Calculations on Na$_2$BaOsH$_6$ (F$\bar{4}$3m, No. 216) with G0W0@r²SCAN yield a minimum direct gap from r²SCAN-based G₀W₀ of 3.57 eV and a smallest vertical gap minus band gap by single-shot GW on r2SCAN orbitals of 0.02 eV.
With r2SCAN, we obtain for Si$_6$B$_2$As$_4$O$_{21}$ (P3, No. 143) a net magnetization of 0.0 μB per atom.
Calculations on NH$_4$Na$_2$I$_3$ (Imm2, No. 44) with r²SCAN+rVV10 (remark: without LO-TO splitting) yield an ω$_{max}$(Γ) of 3431 cm⁻¹.
Calculations on CsCd$_2$As$_4$ (I4/mmm, No. 139) with r2SCAN yield an average volume per atom of 29 Å3/atom.